[MACE-MPA-0+D3(BJ) (machine-learned potential)] trigonal CaMgTeSO8 (space group P3m1): E_form = -2.0 eV atom⁻¹
[PBEsol] Zr5RhZn4 (space group P4/mmm): E_form = -0.4 eV atom⁻¹
[PET-OMat-S (machine-learned potential)] Au4In3Sb (space group Pmm2) (remark: doubtful: it relaxed to a cell whose proportions differ from the given one's by over 8%): E_form = -0.2 eV atom⁻¹
[HSE06] Co4P4TeSe3 (space group Pc): E_form = -0.4 eV atom⁻¹
[LDA] orthorhombic Ru2TaVO8 (space group Imm2) (remark: doubtful: it includes the strain energy of another functional's geometry): E_form = -2.3 eV atom⁻¹
[r²SCAN] monoclinic Ba4Zn2As2BiSb (space group Pm): E_form = -1.1 eV atom⁻¹
[PBEsol] tetragonal FePd2Cu (space group I4/mmm): E_form = -0.1 eV atom⁻¹
[r²SCAN] orthorhombic Mg3RuPd2InGe2 (space group Amm2): E_form = -0.4 eV atom⁻¹